[r²SCAN] titanium silicon carbide (Ti3SiC2) (P63/mmc, hexagonal), Cd diffusing interstitially: cadmium Bader net charge in the minimum-energy state = -0.69 e, μ(Cd) in the lowest-energy state = 0 μB, ΔV_rel (ground state) = 17.1 Å³, shortest Cd-Ti distance in the lowest-energy state = 2.76 Å, shortest Cd-Si distance in the lowest-energy state = 2.96 Å